Simulation summary

Calculations on the (0001) surface of Ti2VMo2 (space group R-3m) (4.5 Å film) with r²SCAN+SOC (remark: doubtful: it includes the strain energy of another functional's geometry) yield a surface energy of 2.3 J/m².
Calculations on the N_{C} defect (site 1 of 2) in Mo₂C (space group P3̄1m) (1 out of 9) with DFT-PBEsol yield a density of states N(E) averaged over approximately E_F ± 0.4 eV of 0.663 states/eV per atom.